First-principles data

* diamond cubic Si [Fd-3m], interstitial platinum atom, M_tot = 1 μ_B at q = +1, M_tot = 0 μ_B at q = 0: HISS mass-weighted displacement ΔQ between the charge states (+1/0) 2.15 amu^½ Å, largest displacement of an atom between the charge states (+1/0) 0.15 Å
* 2H-MoS₂, complex formed by a nitrogen dopant on a sulfur site and a titanium dopant on a molybdenum site, 2H polytype, at the measured lattice, charge -1, Cs symmetry, local vibrational mode: the 3rd highest of 5: DFT-PBEsol harmonic wavenumber 527 cm-1